Computed values

Formula; Space group; Functional; Unscreened free-carrier plasma energy ħω_p [eV]; Minimum Drude plasma frequency over polarization directions [eV]; First (lowest) plasmon energy [eV]; Plasmonic quality factor −ε1/ε2 at 633 nm; Absorptance averaged over the solar spectrum in the opaque limit [%]; VLT (10 nm film) [%]
Ba4CdIn; P4/mmm; r2SCAN meta-GGA; 2.64; 1.29; 7.83; 0.62; 44; 50